Computed values

Compound & System & Method & Remark & Result \\
\hline
single Ni_ad on bare, dimerized Si(100) (buckled, p(2×2)) & before reaction with the surface & PBEsol & the same calculation in r2SCAN+rVV10 missed its lab check; may include a change of the surface itself; an atom lies within the surface & −E$_{ads}$, relative to the free atom (positive for stable adsorption) 6.20 eV \\
clean NiSi(010) slab (Miller indices referred to the Pnma cell with b shortest) & C atom (bonded to 3 H and N; one of 4 alike) of intact adsorbed W(NtBu)2(NMe2)2, at a coverage of 0.44/nm² & r2SCAN ΔSCF on r2SCAN+rVV10 geometries & not checked against measurements; the thin slab distorts; the surface is metastable, as it has a lower form; partly dissociated, with a bond stretched by over 18% & core-level C 1s binding-energy shift (relative to C bonded to 3 H and N in gaseous W(NtBu)2(NMe2)2, after adding the adsorbate-free surface's work function) -0.64 eV; initial-state part of the C 1s shift (relative to C bonded to 3 H and N in gaseous W(NtBu)2(NMe2)2, after adding the adsorbate-free surface's work function) 1.42 eV; final-state (screening) part of the C 1s shift (relative to C bonded to 3 H and N in gaseous W(NtBu)2(NMe2)2, after adding the adsorbate-free surface's work function) -2.06 eV \\
a-InGaZnO (In:Ga:Zn = 5:1:6) & O atom (bonded to 2 In and 2 Zn; 3.04 Å from the defect) at an O vacancy holding one H (charge +1; as H on metal; the missing O was bonded to 3 In; nearest metals In at 2.1 Å, In at 2.3 Å, In at 2.5 Å, Zn at 3.4 Å and In at 3.5 Å) & r2SCAN & such values missed their lab check; a learned potential made the glass; the sign means little, as η is near 1 & C_Q (e²qQ/h) of ¹⁷O 2.67 MHz; electric-field-gradient (EFG) asymmetry η 0.99 \\
reaction Al(CH$_{3}$)$_{3}$* + NiCl$_{2}$* → Al(CH$_{3}$)$_{3}$Cl* + NiCl* on the Al-terminated Ni$_{2}$Al$_{3}$(10$\bar{1}$1) surface & - & harmonic transition-state theory on optB88-vdW//rev-vdW-DF2 & the same calculation in rev-vdW-DF2 missed its lab check on barriers; further bonds break past the saddle & base-10 logarithm of the per-site forward rate constant in s⁻¹ at 200 °C and unit coverages 5.2; base-10 logarithm of the per-site forward rate constant in s⁻¹ at 300 °C and unit coverages 6.4; base-10 logarithm of the per-site forward rate constant in s⁻¹ at 400 °C and unit coverages 7.2; log10 of the site-normalized backward rate constant in s⁻¹ at unit coverages, 300 °C 6.5 \\
Si–O hydrolysis of SiF$_{3}$-OPO(OH)$_{2}$ (PSG cluster model) in pure water & neat H₂O, associative path, 3 added explicit H₂O & PBE0-D3(BJ)/SMD//B3LYP-D4 & this method missed its lab check; the change with temperature is unreliable & common logarithm of the transition-state theory (TST) rate per bond per second in pure water at 80 °C 9.1; common logarithm of the transition-state theory (TST) rate per bond per second in pure water at 160 °C 9.8 \\
monoclinic ZrO$_{2}$ & substitutional vanadium impurity at the Zr site, charge +2, spin 1/2, about C1 symmetry, nucleus: Zr with 7 O at 2.03 to 2.23 Å, 2.22 Å from the atom with the most spin & PBEsol on HSE06 geometries & hardly checked against measurements for such a metal; a lower, rearranged state exists; the isotropic part is numerically unsure by about 3 MHz; the isotropic part lacks core polarization & ⁹¹Zr Fermi contact term A$_{iso}$ 7.22 MHz \\
In$_{0.5}$Ga$_{0.5}$As (110) surface, bare before adsorption, with 4.1 × 10¹⁴ Cl atoms/cm² adsorbed & removal of one surface atom as AsCl3(g), surface unit cell of 1.46 nm² & r2SCAN+rVV10 & not checked against measurements; a rebuilt layer, which a real surface needn't reach; an upper bound; the alloy is an ordered stand-in & ΔE$_{rem}$ (minimum over sites found, any ligands supplied by the surface) 3.61 eV \\
hydroxylated m-HfO$_{2}$($\bar{1}$11) with terminal and bridging OH coverages of 2.3 and 2.3 nm⁻² & N atom (in C9H17HfN2; bonded to 2 C and Hf, and to Hf of the surface; one of 2 alike) of the adsorbed product of the step O-H* + HfCp(NMe2)3 → O-Hf(C5H5)(NMe2)2* + HNMe2, at a coverage of 0.76/nm² & r2SCAN ΔSCF on r2SCAN+rVV10 geometries & not checked against measurements; the product may have lower forms & nitrogen 1s core-electron binding-energy shift relative to N bonded to 2 C and Hf in gaseous HfCp(NMe2)3, averaged over 3 such atoms 0.19 eV; initial-state component of the N 1s core-level shift (CLS) with respect to N bonded to 2 C and Hf in the free HfCp(NMe2)3 molecule, averaged over the 3 such atoms 1.26 eV; screening part of the nitrogen 1s chemical shift, ref. N bound to 2 C and Hf in gaseous (C5H5)Hf(NMe2)3, averaged over 3 such atoms -1.07 eV \\
decomposition of surface-bound CH$_{3}$CH$_{2}$OH to surface-bound CH$_{3}$CH$_{2}$O and H on Ru(0001) with 11.8 coadsorbed F atoms per nm² & 1.02 nm² surface supercell & harmonic transition-state theory on RPBE//rev-vdW-DF2 & - & log10 of the rate constant of the forward reaction in s⁻¹ at 200 °C -7.4; log10 of the rate constant of the forward reaction in s⁻¹ at 300 °C -3.8; log10 of the rate constant of the forward reaction in s⁻¹ at 400 °C -1.2; log10 of the site-normalized backward rate constant in s⁻¹ at unit coverages, 300 °C 8.0; decadic logarithm of the reactive sticking coefficient at 300 °C in the absence of blocking by the layer -16.7 \\
cleavage of the Si–N bond in the silicon nitride model cluster Si(NHSiH$_{3}$)(OH)$_{2}$-NHSiH$_{3}$ by aqueous HF$_{2}$⁻ in the presence of NH$_{4}$⁺ & 3 extra explicit H2O, [preassociated etchant] = 1 M, associative mechanism & LC-ωPBE-D3(BJ)/SMD//B3LYP-D4 & this method missed its lab check; the change with temperature is unreliable; ωB97M-V's Si-N barriers are far below those from measured etch rates & base-10 logarithm of the per-bond Eyring rate in s⁻¹ at 80 °C and a pre-associated etchant concentration of 1 mol L⁻¹ 3.4 \\
O vacancy with 2 N in place of 2 O beside it near the interface of monoclinic HfO2(001) on amorphous SiO2 & d = 0.7 Å from interface 1 into m-HfO$_{2}$ & HSE06 & one site in one model & net spin magnetic moment in charge state +2 0.00 μB \\
a-InGaZnO (In:Ga:Zn = 1:4:1) & O atom (bonded to 1 In and 2 Ga; 2.90 Å from the defect) at interstitial H (charge +1; as a hydroxyl; nearest metals Zn at 2.4 Å, Ga at 2.6 Å, In at 2.7 Å, Ga at 2.9 Å and Ga at 3.3 Å) & r2SCAN & not checked against measurements; a learned potential made the glass; without the cell's charged background, about 0.2 eV higher per unit of positive charge; with the core hole its sign may differ & initial-state O 1s binding energy relative to the average for oxygen in the defect-free film -0.39 eV; ΔE$_{B}$(O 1s, initial state) with respect to the same site in the defect-free cell 0.03 eV \\